formula, symmetry, case, method, remark, result
monoclinic ZrSn3S4Se4, "Cm, No. 8", -, GGA-PBEsol, -, theoretical occupied-unoccupied gap 0.071 eV
trigonal InAl2PSb2, "P3m1, No. 156", -, MS1, -, theoretical occupied-unoccupied gap 0.177 eV
cubic LaPd3S4, "Pm-3n, No. 223", "Cl dopant on a S site, 1 in every 16 substituted", HSE06, -, theoretical occupied-unoccupied gap 0.000 eV
Ag2SnSTe2, Cm, "Bi substituting for Te, 1 in 12", HSE06, -, theoretical occupied-unoccupied gap 0.000 eV
cinnabar-type mercury(II) selenide, -, "Si dopant on a Se site, doped with 8.33% silicon", HISS, -, theoretical occupied-unoccupied gap 0.615 eV
tetragonal Cs2CuBrCl6, "I4/mmm, No. 139", "Se dopant on a Br site, 1 in every 4 substituted", GGA-PBEsol, doubtful, theoretical occupied-unoccupied gap 0.000 eV
orthorhombic Sr4TiCoO8, "Cmmm, No. 65", "S dopant on an O site (next to 1 Co), 1 in every 16 substituted", SOGGA, -, theoretical occupied-unoccupied gap 0.000 eV
orthorhombic Rb2PdF3Br, "Amm2, No. 38", -, HSE06, -, theoretical occupied-unoccupied gap 3.159 eV
monoclinic In6AlSb7, "Cm, No. 8", "Ge dopant on an In site (site 4 of 6), 1 in every 18 substituted", HSE06, -, theoretical occupied-unoccupied gap 0.000 eV
alpha-manganese(II) molybdate, "C2/m, No. 12", "Al dopant on a Mn site (site 2 of 2), doped with 25% aluminum", DD-r²SCANH, not the ground state, theoretical occupied-unoccupied gap 1.763 eV; net spin magnetization integrated over the cell 16 μB; maximum local spin moment 4.319 μB
trigonal Mo2VSe2Te4, "P3m1, No. 156", "Sb dopant on a Se site (site 1 of 2), 1 in every 8 substituted", rVV10, -, theoretical occupied-unoccupied gap 0.000 eV
InGa2Sb3, P3m1, -, r²SCAN+D3(BJ)-ATM, -, theoretical occupied-unoccupied gap 0.000 eV
rhombohedral RaB2SnO6, "R-3, No. 148", "neutral Ra-site vacancy, 40-atom supercell", PBEsol0, doubtful: the cell's symmetry or starting geometry may have kept it from a lower structure, theoretical occupied-unoccupied gap 0.647 eV
tetragonal ordered K0.5Na0.5AlGe, "P4mm, No. 99", "Si dopant on a Ge site (site 2 of 2), doped with 12.5% silicon", MS2, -, theoretical occupied-unoccupied gap 0.000 eV
tetragonal ordered Cd0.4Hg0.4Zn0.2S, "I-4m2, No. 119", "As dopant on a S site (next to 2 Hg and 2 Zn), doped with 20% arsenic", HSE06, -, theoretical occupied-unoccupied gap 0.000 eV
In3GaAs3Sb, Pm, "Hf substituting for In (next to 2 As and 2 Sb), 1 in 12", r²SCAN, -, theoretical occupied-unoccupied gap 0.000 eV
K3ReH6, Fm-3m, "Rb substituting for K (6-fold site), 1 in 12", r²SCAN, -, theoretical occupied-unoccupied gap 0.000 eV
In3Ga3Al2P8, P-4, "neutral P-on-Ga antisite (site 2 of 2), 32-atom cell", HSE06, -, theoretical occupied-unoccupied gap 0.000 eV; maximum local spin moment 0.000 μB
CuCoNiO4, Imma, "Cl substituting for O (next to 1 Co, 1 Cu and 2 Ni), 1 in 16", LDA, -, theoretical occupied-unoccupied gap 0.000 eV
tetragonal Ga2AlBN4, "P-42m, No. 111", "neutral Ga-site vacancy, 32-atom supercell", HSE06, doubtful, theoretical occupied-unoccupied gap 1.045 eV
trigonal BiSb2Te3, "P-3m1, No. 164", "neutral Te-site vacancy (next to 3 Sb), 48-atom supercell", r²SCAN+D3(BJ), -, theoretical occupied-unoccupied gap 0.000 eV
rhombohedral Sb4Te3, "R-3m, No. 166", "Ir dopant on a Sb site (3-fold site), 1 in every 16 substituted", HSE06, -, theoretical occupied-unoccupied gap 0.040 eV
Ge2Si, Pmm2, "P substituting for Si (site 1 of 4), 1 in 16", LDA, -, theoretical occupied-unoccupied gap 0.000 eV
monoclinic ordered Hg0.375Zn0.625S0.5Te0.5, "Pm, No. 6", "neutral Te-site vacancy (site 1 of 4), 32-atom supercell", GGA-PBEsol, -, theoretical occupied-unoccupied gap 0.000 eV
monoclinic Ca2ScAgTe4, "P2/m, No. 10", -, GGA-PBEsol, -, theoretical occupied-unoccupied gap 0.000 eV
monoclinic Pb2CdSnSe4, "P2/m, No. 10", -, AM05, -, theoretical occupied-unoccupied gap 0.000 eV
filled skutterudite ThRu4P12, -, -, GGA-PBEsol, -, theoretical occupied-unoccupied gap 0.105 eV
MgCoCrS4, Imma, "Bi substituting for S (next to 2 Co, 1 Cr and 1 Mg), 1 in 16", TM, doubtful, theoretical occupied-unoccupied gap 0.062 eV
monoclinic TeSe2, "C2, No. 5", "Sb dopant on a Te site, 1 in every 8 substituted", rVV10, -, theoretical occupied-unoccupied gap 0.000 eV
monoclinic ordered Ga0.5Al0.5As0.25Sb0.75, "Cm, No. 8", "neutral Sb-site vacancy (site 3 of 6), 48-atom supercell", GGA-PBEsol, doubtful: it relaxed to a cell whose proportions differ from the given one's by over 8%, theoretical occupied-unoccupied gap 0.000 eV
rhombohedral Mo3Te4, "R-3, No. 148", -, BLYP, "doubtful: the k-points may have missed a band edge, or a crossing of bands", theoretical occupied-unoccupied gap 0.056 eV
alpha-CuI2O6, -, -, HISS, -, theoretical occupied-unoccupied gap 4.542 eV; maximum local spin moment 0.816 μB